At the DFT-HSE06 level, Ca2BN2(N3) (space group C2/m) shows a volume per atom of 16 Å³ per atom.

At the r2SCAN+rVV10 level, BaCd3LiP3 (space group R3m) shows a volume per atom of 23 Å³ per atom.